B1 YTe, (1 0 0) surface plane, YTe termination above YTe / r2SCAN+rVV10 / work function Φ 3.27 eV